Calculated properties

Crystal; Symmetry; Theory; D_calc [g/cm³]; Formation energy with respect to competing phases [meV per atom]; Cohesion energy [eV/atom]; DOS(EF) [per eV per atom]
CoCrP3PdSr; Pnma, no. 62; DFT-r2SCAN; 5.50; 187; 4.08; 0.27
CoMn3Sb5; Cmc2_1, no. 36; r2SCAN+rVV10; 7.46; 77; 3.39; 0.40